| Crystal | Space group | Theory | Density [g/cm³] | Energy above competing phases [meV/atom] | Cohesive energy [eV/atom] | States at Fermi level [per eV per atom] |
|---|---|---|---|---|---|---|
| rhombohedral Co₄FeMnTi₂ | #166 | r2SCAN meta-GGA | 7.37 | 3 | 4.87 | 0.36 |